a-Al2O3 with OH coverage of 7.2 nm⁻², surface Al atom (bonded to 5 O, and to Cl of the adsorbate; 2.0 Å below the adsorbate-free surface's top heavy atom) beside the adsorbed product of the step O-H* + HfCl4 → O-HfCl3* + HCl, coverage 0.90 per nm² / HSE06 ΔSCF on r2SCAN+rVV10 geometries (remark: its lab check passed, but had no case like this; one small patch, and a learned potential made the glass; the surface is metastable, as it has a lower form; its calibration, in a metal, may not carry over; the product may have lower forms) / Al 2p3/2 XPS binding energy referred to the vacuum level of the surface before adsorption and calibrated to a single measured peak: 79.65 eV